First-principles data

r2SCAN run on CsTl4I5 (Immm), (001) surface, 12.5 Å film finished: electron affinity = 2.47 eV
r2SCAN run on Pd9Sc2Te (P4/mmm), substitutional P impurity at the Te site (P_Te), 1 in 4 finished: lattice constant a = 3.957 Å, lattice constant c = 12.21 Å, mean distance from the doped site to its 12 nearest neighbours = 2.819 Å, change in volume per atom = -0.504 %
r²SCAN+D3(BJ)-ATM run on Sn3Au2 (R-3c), substitutional Ag impurity at the Au site (Ag_Au), 1 in 12 finished: density of states within about 0.4 eV of the Fermi level = 0.413 states/eV per atom
HSE06 run on Zn3Pd2Sr2(010) surface (C2/m), 10.3 Å film (remark: doubtful: it includes the strain energy of another functional's geometry) finished: surface energy = 0.85 J/m²
r2SCAN run on Mo2Ru3Ni (P-6m2), (11-20) surface, 8.2 Å film finished: magnetic moment = 0.18 μB per atom
PBEsol run on Zn6S5Se (C2), neutral S vacancy (site 2 of 3), 36-atom cell, from the pure elements finished: formation energy = 3.69 eV
PBEsol run on VMg2O4 (Fd-3m), substitutional Ag impurity at the Mg site (Ag_Mg), 1 in 8 finished: lattice constant a = 8.405 Å, mean distance from the doped site to its 6 nearest neighbours = 2.292 Å, change in volume per atom = 2.760 %
MACE-MPA-0+D3(BJ) (machine-learned potential) run on Y4Al3GaO12 (P-1) finished: transverse speed of sound in a polycrystal = 4.428 km/s, elastic Debye temperature = 669.3 K
LAK run on Bi2Mg3(0001) surface (R-3c), 14.3 Å film finished: ionization energy = 5.03 eV
DD-r²SCANH run on AlAuTi (F-43m) finished: calculated widest gap near the Fermi level = 1.034 eV, calculated gap between filled and empty levels = 1.034 eV
HSE06 run on Al3Ga2RuSc3 (P31m), neutral Al-site vacancy (V_Al), 27-atom cell finished: density of states within about 0.4 eV of the Fermi level = 0.435 states/eV per atom
HSE06+D3 run on YSiTe3 (P-31m), atomically thin sheet, 3 layers finished: cleavage energy = 0.19 J/m²